Within r2SCAN meta-GGA, BiCdS2Br (C2/m) is found to have a wavenumber of the most intense infrared band of 107 cm⁻¹, a maximum IR mode intensity of 597 km/mol, a total infrared absorption intensity of 2024 km/mol and a highest polar longitudinal optical phonon frequency of 307 cm⁻¹.

trigonal CaAl₂Si₂ (P3̄m1) was studied in HSE06+SOC, where its intrinsic carrier concentration at 300 K equals 7.2e+19 per cm³, its intrinsic carrier concentration at 600 K equals 1e+20 per cm³ and its intrinsic carrier concentration at 900 K equals 1.5e+20 per cm³.

Within HSE06+SOC, electron transport in hexagonal AgBiSeS (P6₃mc) is found to have a thermoelectric power at 600 K and a carrier density of 1e+18 cm⁻³ of -448 μV/K, a thermoelectric power at 600 K and a carrier density of 1e+19 cm⁻³ of -257 μV/K and a thermoelectric power at 600 K and a carrier density of 1e+20 cm⁻³ of -106 μV/K.

Within r2SCAN and r2SCAN+rVV10, cubic Mg₃CdTe₄ (P4̄3m) is found to have a clamped-ion dielectric permittivity ε(∞) of 5.49, an ionic contribution to the dielectric constant of 2.42, a RI of 2.34, a linear birefringence of 0.000, a normal-incidence reflectivity from ε∞ of 0.161 and an electronic part of the polarisability (αel) of 38.5 Å³ per formula unit.